First-principles data

Formula & Space group & Case & Theory & Electron work function [eV] \\
\hline
tetragonal Cu2Pt3Mo & P4/mmm & (101) surface plane, 5.3 Å slab & hybrid DFT (HSE06) & 5.28 \\
Cu2Sb3 & R-3c & (11-20) surface, 14.0 Å film & hybrid DFT (HSE06) & 4.63 \\
tetragonal LaCaSe2 & I41/amd & (001) surface plane, 14.8 Å slab & hybrid DFT (HSE06) & 2.17 \\
cubic HfPo & Fm-3m & (001) surface plane, 8.9 Å slab & hybrid DFT (HSE06) & 3.41 \\